{"compound": "SnHfPb2O6", "space_group": "P4/mmm", "system": "in the Pb2TiSnO6 lattice", "method": "r2SCAN", "hole mass (harmonic mean over directions) [m_e]": 0.497}
{"compound": "Li2AsPS6", "space_group": "Cm", "system": "+1% biaxial strain in the (100) plane", "method": "r2SCAN", "hole mass (harmonic mean over directions) [m_e]": 1.132, "energy relative to the unstrained cell [meV/atom]": 0.360, "mean in-plane stress, positive in tension [GPa]": 0.329}
{"compound": "Al4P3As", "space_group": "Amm2", "method": "WC", "hole mass (harmonic mean over directions) [m_e]": 0.303}
{"compound": "MoWO4", "space_group": "P-6m2", "method": "LDA", "hole mass (harmonic mean over directions) [m_e]": 0.486}